Calculated properties

Au4Ti (C2/m) by rMS-RPBEl (remark: doubtful: it includes the strain energy of another functional's geometry) => E − E(I4/m) 51.18 meV/atom
NbTlBa2O6 (Fm-3m) by rev-vdW-DF2 (remark: doubtful: it includes the strain energy of another functional's geometry) => E − E(I4/m) 7.71 meV/atom